Simulation summary

PBEsol on HSE06 geometries gives Ga-site Be next to Ga-site Fe in beta-gallium sesquioxide (charge -1, spin 5/2, on the Ga site with 4 O at a mean 1.84 Å and the Ga site with 6 O at a mean 2.00 Å, about C1 symmetry, nucleus: Fe with 6 O at 1.91 to 2.26 Å, part of the defect and with the most spin) (remark: transition-metal guests' couplings missed their lab check; the orbital term is left out, and may be large) an isotropic ⁵⁷Fe hyperfine coupling constant A_iso of -16.0 MHz and an axial component T of the ⁵⁷Fe hyperfine tensor (A∥ = a_iso + 2T) of 0.19 MHz.